First-principles data

r²SCAN run on fcc Ir(100) after random deposition of 7.6 C atoms per nm² and a subsequent anneal, average of 2 samples, 118 Å² surface supercell finished: mean length of the Ir–C bonds joining the added atoms to the substrate = 2.04 Å